According to r²SCAN+rVV10, H2S adsorbed on AlN(10-10), with one NH2 on each top Al and one H on each top N (coverage 1.08 per nm², reacted: split into SH (unbound) and H (on N), 1 S-H bond opened) (remark: not checked against measurements; other products may be lower) has a reactive adsorption energy from the gas (negative if exothermic) of -0.65 eV.
At the ωB97M-V//ωB97X-D3(BJ) level, the gas-phase dissociative electron attachment e⁻ + PhEt → Ph + C2H5⁻ (parent molecule: ethylbenzene) (remark: not checked against measurements) shows a thermochemical threshold energy at 0 K of 4.59 eV.
At the harmonic transition-state theory on RPBE//rev-vdW-DF2 level, the step from cyclo[C(CHCH3)CHCH(O)CHCHCH]* and O* (initial state) to cyclo[C(CHCH2)CHCH(O)CHCHCH]* and OH* (final state) on the Mo(111) facet shows a log10 of the forward rate constant in s⁻¹ (200 °C, per site at unit coverages) of 5.7, a log10 of the forward rate constant in s⁻¹ (300 °C, per site at unit coverages) of 7.0, a log10 of the forward rate constant in s⁻¹ (400 °C, per site at unit coverages) of 7.8 and a log10 of the backward rate constant in s⁻¹ (300 °C, per site at unit coverages) of 7.5.
At the ωB97M-V//r²SCAN+rVV10 level, the reaction Ga(CH3)3(g) → Ga(CH3)2* + CH3* (dissociative adsorption; Ga(CH3)2 goes to the N atom and CH3 to the Ga atom) at two bonded surface atoms (bare Ga and bare N) on clean GaN:In (10-10) (one In on the closest like outermost-layer site not bonded to the site of interest) (1.32 nm² supercell) (remark: not checked against measurements) shows an adsorption energy before reaction (negative if bound) of -1.79 eV and a reaction energy (from the separated reactants to the product) of -2.63 eV.
According to r²SCAN, H_i in a-In-Zn-O (In:Zn = 1:2) (charge state -1, H–Zn bonds 1.59 and 1.88 Å, H–In bond 2.17 Å, shortest H–O distance 2.43 Å) (remark: a learned potential made the glass; this method's wavenumbers just missed their lab check) has a highest harmonic wavenumber of H of 1650 cm-1 and a Bader charge of H of -0.41 e.
According to harmonic transition-state theory on optB88-vdW//rev-vdW-DF2, the reaction SiHOH* → SiOH* + H* on Ru/Si-terminated CsCl-type RuSi(110) (remark: the same calculation in rev-vdW-DF2 missed its lab check on barriers) has a log10 of the forward rate constant in s⁻¹ (200 °C) of 7.2, a log10 of the forward rate constant in s⁻¹ (300 °C) of 8.2, a log10 of the forward rate constant in s⁻¹ (400 °C) of 9.0 and a log10 of the backward rate constant in s⁻¹ (300 °C, per site at unit coverages) of 7.0.
At the LAK on r²SCAN geometries level, an O atom (bonded to 1 In and 2 Ga; 3.45 Å from the defect) at an O vacancy (charge 0; the missing O was bonded to 1 In and 2 Ga; nearest metals Ga at 1.6 Å, Ga at 1.9 Å, In at 2.0 Å, Ga at 3.2 Å and In at 3.2 Å) in a-InGaO (In:Ga = 3:1) (remark: such values missed their lab check; a learned potential made the glass) shows a quadrupole coupling C_Q of ¹⁷O of 5.71 MHz.
At the DD-r²SCAN level, antimony substituting for silicon in sinoite (disilicon dinitride oxide) (most favourable atomic arrangement for each defect charge) (remark: not checked against measurements) shows a lowest principal value of the elastic dipole (positive if it expands the crystal) (charge +1, Fermi level at the valence band top) of 4.5 eV, a middle principal value of the elastic dipole (positive if it expands the crystal) (charge +1, Fermi level at the valence band top) of 5.9 eV and a highest principal value of the elastic dipole (positive if it expands the crystal) (charge +1, Fermi level at the valence band top) of 7.9 eV.
According to rev-vdW-DF2, the reaction SiBr* → Br* + Si* on Si-terminated C49-TiSi2(021) (axes a < c < b) has a Si-Br distance in the transition state (breaking bond) of 2.79 Å, a magnitude of the transition state's imaginary frequency (rigid slab) of 50 cm-1, a net Bader charge on the adsorbate in the transition state of -0.59 e and a zero-point correction to the forward barrier of -0.01 eV.
At the r²SCAN+rVV10 level, a bilayer of H-WSTe (Te-W-S from the bottom) on WSe2 with its upper layer shifted 5/6 of the cell's long diagonal from AbA AbA stacking (sites lettered from the bottom, anions in capitals, strained to a common lattice, AbA BcB is at 1/3) (remark: not checked against measurements) shows an energy relative to AbA BcB stacking of 36.11 meV per unit cell, an interlayer spacing between the facing atomic planes of 3.810 Å and an electrostatic potential step (vacuum above minus below) of -1387.9 mV.
According to r²SCAN, a peroxide defect formed by hole self-trapping (charge state +2) in amorphous In-Ga-Zn-O (In:Ga:Zn = 10:1:1) (average over VBM sites, EF at the CBM, referenced to the pristine film) (remark: a learned potential made the glass; not checked against measurements, and a related check on crystals missed) has a formation energy (charge +2) of 2.05 eV.
At the ωB97M-V//ωB97X-D3(BJ) level, gaseous Ru(allyl) (name: (allyl)ruthenium) shows a change in the cation's energy on relaxing from the neutral's geometry of -0.16 eV.
At the PBE0-D3(BJ)//ωB97X-D3(BJ) level, the EI fragmentation Rh(SiH3)(CO)4 + e⁻ → [SiH3]⁺ + Rh(CO)4 + 2e⁻ (gas phase) (remark: not checked against measurements) shows a thermochemical threshold energy at 0 K of 10.81 eV.
According to r²SCAN with HSE06 band edges, gallium substituting for titanium in anatase (titanium dioxide) (growth conditions chosen to minimise the dopant's formation energy, chemical potentials of -3.57 eV (Ga) and -7.8 eV (Ti) referenced to the elements) (remark: not checked against measurements) has a formation energy with Fermi level at valence band top (charge +3) of -0.45 eV, a formation energy with Fermi level at valence band top (charge +2) of 0.24 eV, a formation energy with Fermi level at valence band top (charge -1) of 2.88 eV and a formation energy with Fermi level in mid gap of 1.07 eV.
At the PBE0-D3(BJ)//ωB97X-D3(BJ) level, the gas-phase dissociative electron attachment e⁻ + IrCp(CO)(SMe2) → Ir(CO)(SMe2)⁻ + Cp (remark: not checked against measurements) shows a thermochemical threshold energy at 0 K of 2.80 eV.
According to HSE06 ΔSCF on r²SCAN+rVV10 geometries, a C atom (in C2H4O2; bonded to 3 H and C) of reacted acetic acid (turned into C3H7O2 (with CH3 from the slab, on Si)) on amorphous SiO2 with 2.1 OSiMe3 and 2.1 OH per nm² (at a coverage of 0.69/nm²) (remark: its lab check passed, but had no case like this; one small patch, and a learned potential made the glass; the surface is metastable, as it has a lower form; other products may be lower) has a core-level C 1s binding energy (from the vacuum level of the adsorbate-free surface, calibrated to one measured line) of 289.71 eV.